atomic Cl adsorbed on graphite(0001), at an adsorbate coverage of 0.77 per square nanometre by r2SCAN+rVV10 -> net Bader charge of the adsorbate -0.50 e, change in surface work function due to the adsorbate 1.75 eV, adsorbate spin magnetic moment from Hirshfeld partitioning (absolute value) 0.42 μB
CF3COOH adsorbed on amorphous Al2O3 with 7.2 OH per nm², coverage 0.90 per nm², intact by r2SCAN+rVV10 (remark: one small patch, and a learned potential made the glass; the surface is metastable, as it has a lower form; at best metastable, as a reacted form is lower in r2SCAN+rVV10) -> net Bader charge of the adsorbate -0.10 e, vacuum energy level shift on adsorption -0.10 eV
Sc(N(CH3)2)2 adsorbed on Al/Sc-terminated Al3Sc(111) by rev-vdW-DF2 -> net Bader charge of the adsorbate 0.05 e, Δφ on adsorption at 1.16 nm² per adsorbate -1.16 eV, largest harmonic frequency of the adsorbed species 3005 1/cm
OH/m-HfO2(001) (clean surface), intact molecule, surface coverage 0.95 nm^-2 by r2SCAN+rVV10 (remark: the surface is metastable, as it has a lower form; a bond of the surface opens) -> net Bader charge of the adsorbate -0.71 e, vacuum energy level shift on adsorption -0.22 eV, adsorbate spin magnetic moment from Hirshfeld partitioning (absolute value) 0.00 μB